First-principles data

r2SCAN meta-GGA predicts that tetragonal Ga2PtSrSi in No. 107 has a formation energy per atom of -0.73 eV/atom.
r2SCAN meta-GGA gives triclinic BiIrBa2O6 in No. 2 (remark: doubtful) a formation energy per atom of -1.90 eV/atom.
DFT-LDA predicts that rhombohedral SnCdPb2Se4 in No. 166 (remark: doubtful: it includes the strain energy of another functional's geometry) has a formation energy per atom of -0.46 eV/atom.
HSE06 hybrid DFT gives tetragonal Ga5IrLa in No. 123 a formation energy per atom of -0.64 eV/atom.
HSE06 hybrid DFT gives Cs2CdBr in Cmcm a formation energy per atom of -0.96 eV/atom.
PET-OMAD-S (machine-learned potential) predicts that Ba2Au3Si in Pmm2 has a formation energy per atom of -0.62 eV/atom.
DFT-LDA gives orthorhombic TlLi2NaI4 in No. 65 a formation energy per atom of -1.27 eV/atom.
HSE06 hybrid DFT gives In3BN2As2 in Cm a formation energy per atom of 0.08 eV/atom.
MACE-MPA-0+D3(BJ) (machine-learned potential) gives cubic BaAsO3 in No. 225 a formation energy per atom of -2.10 eV/atom.
SCAN+rVV10 predicts that orthorhombic Ni2Cu2PdSc in No. 44 has a formation energy per atom of -0.38 eV/atom.
r2SCAN+D3(BJ) gives Mg2Zn3Te5 in I-4m2 a formation energy per atom of -0.72 eV/atom.
PET-MAD-S 1.6 (machine-learned potential) predicts that monoclinic ordered CdAs1.5P0.5 in No. 5 has a formation energy per atom of -0.13 eV/atom.
r2SCAN meta-GGA predicts that Ba2SrSO6 in Fm-3m (remark: doubtful: it includes the strain energy of another functional's geometry) has a formation energy per atom of -2.41 eV/atom.
vdW-DF-cx predicts that hexagonal FeGe in P6/mmm has a formation energy per atom of -0.09 eV/atom.
DFT-LDA gives monoclinic PbSi3 in No. 12 (remark: doubtful: it includes the strain energy of another functional's geometry) a formation energy per atom of 0.28 eV/atom.
PET-OMAD-S (machine-learned potential) predicts that tetragonal ordered TaW0.5Mo0.5 in No. 123 has a formation energy per atom of -0.12 eV/atom.
r2SCAN meta-GGA predicts that Sr4Sc4In3Ga in I4mm has a formation energy per atom of -0.45 eV/atom.
r2SCAN+SOC predicts that monoclinic Nb2MoTaTi2C6 in No. 5 has a formation energy per atom of -0.74 eV/atom.
r2SCAN meta-GGA predicts that trigonal K2CsBr3 in No. 164 has a formation energy per atom of -2.08 eV/atom.
HSE06 hybrid DFT predicts that AgGeBi in P3m1 (remark: doubtful: the cell's symmetry or starting geometry may have kept it from a lower structure) has a formation energy per atom of 0.31 eV/atom.
PET-OMat-S (machine-learned potential) gives trigonal MoZrN2 in No. 149 a formation energy per atom of -0.92 eV/atom.
AM05 gives tetragonal Pt4Rh3Ru in No. 123 a formation energy per atom of 0.14 eV/atom.
SevenNet-0 (machine-learned potential) gives Cr7Ir in I4/mmm a formation energy per atom of -0.09 eV/atom.
optB88-vdW predicts that cubic Ga2Zn in No. 225 has a formation energy per atom of 0.02 eV/atom.